DFT (PBEsol) run on orthorhombic Sc2InGaN4 in Cmmm (remark: without LO-TO splitting) finished: highest-frequency Γ mode without LO–TO splitting = 627 cm⁻¹